Computed values

MACE-MPA-0 (machine-learned potential) run on 2H-WTe2 [#194], ultrathin sheet, 1 monolayer (remark: doubtful: it includes the strain energy of another functional's geometry) finished: formation enthalpy = -0.12 eV/atom
r2SCAN run on TiPdSi2 [#11] finished: formation enthalpy = -0.49 eV/atom
rev-vdW-DF2 run on Sn4Ge4SSe5Te2 [#6] finished: formation enthalpy = -0.30 eV/atom
PBE+D3(BJ) run on AlInO3 [#161] (remark: doubtful: it includes the strain energy of another functional's geometry) finished: formation enthalpy = -2.27 eV/atom
r2SCAN run on BaAl2B2O7 [#155] finished: formation enthalpy = -3.06 eV/atom
PET-OMAD-S (machine-learned potential) run on LiAg [R-3m] finished: formation enthalpy = -0.14 eV/atom
PBE run on Ag2CoSn [#129] (remark: doubtful: it includes the strain energy of another functional's geometry) finished: formation enthalpy = 0.20 eV/atom
LDA run on Al5GaPAs2Sb3 [#6] finished: formation enthalpy = -0.31 eV/atom
vdW-DF-C09 run on LaIn3 [#221] (remark: doubtful: it includes the strain energy of another functional's geometry) finished: formation enthalpy = -0.49 eV/atom [experimental value: formation enthalpy = -209 kJ/mol (AuCu3 type, 298 K, calorimetry)]
PBE+D3(BJ) run on In2Ga3P2As3 [Cm] finished: formation enthalpy = -0.28 eV/atom
PET-OMat-S (machine-learned potential) run on Sb2Se3 [#62], ultrathin sheet, 1 monolayer (remark: doubtful: it includes the strain energy of another functional's geometry) finished: formation enthalpy = -0.23 eV/atom
LDA run on In4Sb3As [P-43m] (remark: doubtful: it includes the strain energy of another functional's geometry) finished: formation enthalpy = -0.07 eV/atom
PBE run on LuNbO4 [#4] finished: formation enthalpy = -3.07 eV/atom
PBEsol run on Ga6AlP2As5 [#160] finished: formation enthalpy = -0.35 eV/atom
PBEsol run on Th2Al5Pt [#38] finished: formation enthalpy = -0.58 eV/atom
PBE+D3(BJ) run on CdGeCl6 [R3] finished: formation enthalpy = -0.99 eV/atom
MACE-MPA-0 (machine-learned potential) run on GdSc4In3O12 [#156] finished: formation enthalpy = -2.79 eV/atom
LDA run on Zn5CdW2N8 [P1] (remark: doubtful: it includes the strain energy of another functional's geometry) finished: formation enthalpy = -0.62 eV/atom
PBE run on CrSiTe3 [#148] (remark: doubtful: it includes the strain energy of another functional's geometry) finished: formation enthalpy = -0.18 eV/atom
PBE run on ScGaO3 [#161] (remark: doubtful: it includes the strain energy of another functional's geometry) finished: formation enthalpy = -2.62 eV/atom
MACE-MPA-0 (machine-learned potential) run on BiSb3STe5 [Cm] (remark: doubtful: it includes the strain energy of another functional's geometry) finished: formation enthalpy = -0.10 eV/atom
PBEsol run on Sn3PbSe4 [Pm-3m] finished: formation enthalpy = -0.46 eV/atom
LDA run on Sc2O3 [R-3c] (remark: doubtful: it includes the strain energy of another functional's geometry) finished: formation enthalpy = -3.93 eV/atom [experimental value: Sc2O3 (C-type (bcc), Ia-3): formation enthalpy = -1909 kJ/mol (298.15 K)]
PBEsol run on In5GaAl4P4As6 [#6] finished: formation enthalpy = -0.30 eV/atom